Computed values

[SOGGA] In7P6Sb (space group R3m, No. 160), +4.5% shear strain between [1-100] and [11-20]: theoretical energy gap = 0.00 eV
[LDA] Cs4Ag2TaNbSe8 (space group F222, No. 22) (remark: doubtful: it includes the strain energy of another functional's geometry): heat of formation = -0.94 eV atom⁻¹
[Stillinger-Weber (force field)] Zn3SSeTe (space group Cm, No. 8), +3.38% shear strain between [001] and [010]: energy relative to the unstrained structure = 3.387 meV atom⁻¹, stress in shear = 1.363 GPa
[r2SCAN] Li3Pb (space group Fm-3m, No. 225), at 3 GPa: lowest q = 0 optical phonon frequency ν_opt (minus sign if imaginary) = 223.0 cm-1
[r2SCAN] CsRb3I8 (space group Cm, No. 8): heat of formation = -1.33 eV atom⁻¹
[r2SCAN] AgCu5 (space group P4/mmm), at 20 GPa: lowest q = 0 optical phonon frequency ν_opt (minus sign if imaginary) = 100.6 cm-1
[HSE06] TiNb2Mo3 (space group Cmm2, No. 35): theoretical energy gap = 0.00 eV
[optPBE-vdW] Ga3AlAs2Sb2 (space group P3m1, No. 156), -3% biaxial strain in the (11-20) plane (remark: without LO-TO splitting): top zone-centre optical mode = 353 cm-1
[G0W0+BSE] fluorite-type strontium chloride (space group Fm-3m, No. 225), +2.4% biaxial strain in the (111) plane (remark: doubtful: the reference from which the result counts may be unsound): ground-state direct-exciton binding energy = 0.754 eV
[SevenNet-0 (machine-learned potential)] Sr4Br3Cl5 (space group Pm, No. 6), +5.4% shear strain between [100] and [010]: energy relative to the unstrained structure = 2.489 meV atom⁻¹, stress in shear = 0.444 GPa
[HSE06] ZrTiHf2O8 (space group C222): theoretical energy gap = 4.61 eV
[GFN1-xTB (tight binding)] AgCu2I4 (space group I-4, No. 82): DOS near EF (about ±0.2 eV) = 1.158 states/eV per atom, G_VRH = 8.66 GPa, Young's modulus (Voigt–Reuss–Hill average) = 22.18 GPa, elastic modulus C11 = 22.88 GPa, elastic modulus C12 = 12.64 GPa, elastic modulus C13 = 13.28 GPa